Simulation summary

- TcOF2 (I4/mcm): r²SCAN+rVV10 volume 13.8 Å³ per atom
- InNi$_{2}$Gd$_{2}$ (No. 65): DFT-r2SCAN density 8.76 g/cm³, cohesive energy 4.43 eV/atom, states at Fermi level 0.55 per eV per atom
- RuSi$_{2}$P$_{4}$ (No. 1): DFT-r2SCAN volume 16.3 Å³ per atom
- SnRh (No. 198): DFT-r2SCAN density 10.75 g/cm³, energy above competing phases 27 meV/atom, cohesive energy 4.81 eV/atom, states at Fermi level 0.22 per eV per atom